SiH2I on Ni/Si-terminated NiSi(111) with 1.7 preadsorbed CH2CHCH2 per nm², 1.16 nm² of surface per periodic cell; rev-vdW-DF2 (remark: this method missed its lab check on clean surfaces); ΔE_f (vs. SiH4(g), HI(g), H2(g)) -1.82 eV; adsorption energy penalty vs. the clean surface (positive = weaker binding) 0.02 eV